DFT results

formula & system & theory & remark & result \\
\hline
unpassivated silicon (100) in the p(2×2) tilted-dimer structure & surface Si atom (bonded to 3 Si, and to Pt of the adsorbate; 0.2 Å below the adsorbate-free surface's top heavy atom) beside intact adsorbed Pt(MeCp)Me3, surface concentration Γ = 0.85 nm⁻² & PBEsol ΔSCF on r²SCAN+rVV10 geometries & its lab check passed, but had no case like this; partly dissociated, with a bond stretched by over 18%; at best metastable, as a reacted form is lower & Si 2p3/2 binding energy shift relative to the substrate peak 0.46 eV \\
clean Mo(110) surface & Si atom (bonded to 3 O and C) of intact adsorbed Si(nPr)(OMe)3, surface concentration Γ = 0.65 nm⁻² & PBEsol ΔSCF on r²SCAN+rVV10 geometries & not checked against measurements; at best metastable, as a reacted form is lower & core-level Si 2p3/2 binding-energy shift (relative to Si bonded to 3 O and C in gaseous Si(nPr)(OMe)3, after adding the adsorbate-free surface's work function) 0.75 eV \\
bare amorphous Al2O3 substrate & Si atom (in C4H12NSi; bonded to N and 2 C, and to O of the surface) of reacted SiMe3(NMe2) (split into C4H12NSi (on Al and O) and CH3 (on Al)), surface concentration Γ = 0.90 nm⁻² & HSE06 ΔSCF on r²SCAN+rVV10 geometries & not checked against measurements; one small patch, and a learned potential made the glass; other products may be lower & Si 2p3/2 binding energy minus that of Si coordinated by one N and 3 C in gas-phase N-(trimethylsilyl)dimethylamine 1.55 eV \\